r2SCAN+U run on monoclinic K3MoF7 (space group Cm) finished: density-of-states mass of conduction electrons = 16 m0, effective density of states for electrons at T = 300 K = 1.7e+21 cm^-3, energy separation to the next conduction band of the same spin = 1.12 eV, energy distance to the bottom of the conduction band of opposite spin = 0.83 eV, m*_DOS,h = 26 m0, effective density of states in the valence band at 300 K = 3.4e+21 cm^-3
r2SCAN+rVV10 run on monoclinic TlPuBr5 (space group C2/c) finished: density-of-states mass of conduction electrons = 10 m0, effective density of states for electrons at T = 300 K = 8.3e+20 cm^-3, energy separation to the next conduction band of the same spin = 0.00 eV, energy distance to the bottom of the conduction band of opposite spin = 1.21 eV, effective mass of holes = 2.2 m0, m*_DOS,h = 1.4 m0
DFT-r2SCAN run on Li4BiScO6 (space group C2) finished: density-of-states mass of conduction electrons = 0.76 m0, effective density of states for electrons at T = 300 K = 1.7e+19 cm^-3, splitting between the lowest and second-lowest conduction bands = 3.35 eV, effective mass of holes = 2.6 m0, m*_DOS,h = 4.6 m0, effective density of states in the valence band at 300 K = 2.5e+20 cm^-3
r2SCAN+rVV10 run on monoclinic C8H5CrNO3 (space group P21/c) finished: density-of-states mass of conduction electrons = 6.7 m0, effective density of states for electrons at T = 300 K = 4.3e+20 cm^-3, splitting between the lowest and second-lowest conduction bands = 0.00 eV, m*_DOS,h = 34 m0, effective density of states in the valence band at 300 K = 4.9e+21 cm^-3, energy separation ΔE to the next valence band = 0.00 eV
r2SCAN+rVV10 run on InAlSb2 (space group P-4m2) finished: density-of-states mass of conduction electrons = 0.28 m0, effective density of states for electrons at T = 300 K = 3.7e+18 cm^-3, splitting between the lowest and second-lowest conduction bands = 0.30 eV, effective mass of holes = 0.31 m0, m*_DOS,h = 0.72 m0, effective density of states in the valence band at 300 K = 1.5e+19 cm^-3
DFT-r2SCAN run on orthorhombic Tb2GeTaN5 (space group Cmc21) finished: density-of-states mass of conduction electrons = 0.50 m0, effective density of states for electrons at T = 300 K = 8.8e+18 cm^-3, splitting between the lowest and second-lowest conduction bands = 1.08 eV, effective mass of holes = 0.89 m0, m*_DOS,h = 0.92 m0, effective density of states in the valence band at 300 K = 2.2e+19 cm^-3
DFT-r2SCAN run on rhombohedral Ba2HfTiS6 (space group R-3m) finished: density-of-states mass of conduction electrons = 0.28 m0, effective density of states for electrons at T = 300 K = 3.7e+18 cm^-3, splitting between the lowest and second-lowest conduction bands = 0.46 eV, effective mass of holes = 0.76 m0, m*_DOS,h = 0.77 m0, effective density of states in the valence band at 300 K = 1.7e+19 cm^-3
r2SCAN+rVV10 run on triclinic C16H26N2S2 (space group P-1) finished: density-of-states mass of conduction electrons = 4.5 m0, effective density of states for electrons at T = 300 K = 2.4e+20 cm^-3, splitting between the lowest and second-lowest conduction bands = 0.86 eV, effective mass of holes = 6.4 m0, m*_DOS,h = 5.3 m0, effective density of states in the valence band at 300 K = 3.1e+20 cm^-3